{"compound": "HfAl2O5 glass", "system": "reaction Hf-O + H2 → Hf-H + H-O of one molecule with one Hf-O bond, one bond selected for low E_TS, r = 1.93 Å, CN(attacked Hf) = 7 O, CN(leaving O) = 2 Hf, θ(Hf–O–Hf) = 150°", "method": "r2SCAN+rVV10", "remark": "this method missed its lab check on reaction energies; a learned potential made the glass; the search is unsure in glasses with a metal; the attacked bond doesn't fully break", "ΔG of reaction at 25 °C, 1 bar per gas [eV]": 1.69, "ΔG of reaction at 400 °C, 1 bar per gas [eV]": 2.20, "ΔG of reaction at 900 °C, 1 bar per gas [eV]": 2.88}
{"compound": "InGaZnO4 glass", "system": "reaction Ga-O + H2O → Ga-OH + H-O of one molecule with one Ga-O bond, at a typical 1.87 Å Ga–O bond (attacked Ga with CN = 5 to O, leaving O bound to 1 Ga + 2 Zn + 1 In, angles 103°, 106° and 131° to the bond)", "method": "r2SCAN+rVV10", "remark": "this method missed its lab check on reaction energies; a learned potential made the glass; other bonds change too; the search is unsure in glasses with a metal; the attacked bond doesn't fully break", "ΔG of reaction at 25 °C, 1 bar per gas [eV]": 0.61, "ΔG of reaction at 400 °C, 1 bar per gas [eV]": 1.29, "ΔG of reaction at 900 °C, 1 bar per gas [eV]": 2.16}
{"compound": "ZnSnO3 glass", "system": "reaction Zn-O + H2 → Zn-H + H-O of one molecule with one Zn-O bond, single site picked for low TS energy, d(Zn–O) = 2.07 Å, attacked Zn coordination 4 O, leaving O coordination 3 Zn + 1 Sn, angles to the bond at that O = 97°, 111°, 125°", "method": "r2SCAN+rVV10", "remark": "this method missed its lab check on reaction energies; a learned potential made the glass; the search is unsure in glasses with a metal; reducing the cations instead may be far more favourable; includes a lasting rearrangement of the glass", "ΔG of reaction at 25 °C, 1 bar per gas [eV]": 1.07, "ΔG of reaction at 400 °C, 1 bar per gas [eV]": 1.57, "ΔG of reaction at 900 °C, 1 bar per gas [eV]": 2.25}